## intermetallic Pd3InSn2 in P63/mmc
HSE06 results
remark: doubtful: it includes the strain energy of another functional's geometry
formation energy: -0.59 eV/atom

## lanthanum disilicate (La2Si2O7) in C2/m
SevenNet-l3i5+D3(BJ) (machine-learned potential) results
formation energy: -3.25 eV/atom

## Al2PAs in P-3m1
TPSS results
remark: doubtful: it includes the strain energy of another functional's geometry
formation energy: -0.33 eV/atom

## intermetallic YAg5 in C2/m
TM results
remark: doubtful: it includes the strain energy of another functional's geometry
formation energy: -0.08 eV/atom

## C7H10Se5 in P1
rVV10 results
formation energy: 0.09 eV/atom

## Cd2Li2KRbTe4 in C222
MACE-MPA-0 (machine-learned potential) results
formation energy: -0.88 eV/atom

## intermetallic Mn4Fe2InGa in Pmmm
r2SCAN-L results
remark: doubtful: it includes the strain energy of another functional's geometry
formation energy: 0.08 eV/atom

## intermetallic Ta2W3Co4 in P-3m1
BEEF-vdW results
formation energy: 0.12 eV/atom

## Ag3HfF7 in Cm
AM05 results
remark: doubtful: it includes the strain energy of another functional's geometry
formation energy: -2.23 eV/atom

## CaPAsO6 in P312
HSE06 results
formation energy: -2.17 eV/atom

## Si2CP4 in Aea2
HSE06 results
formation energy: 0.33 eV/atom

## lutetium aluminum carbide (LuAlC) in Cmcm
rMS-RPBEl results
remark: doubtful: it includes the strain energy of another functional's geometry
formation energy: -0.48 eV/atom